First-principles data

When Ba5SnS6 (space group C2/m) (+1.5% biaxial strain in the (100) plane) is calculated with PET-OMat-S (machine-learned potential), the volume is 33 Å^3/atom.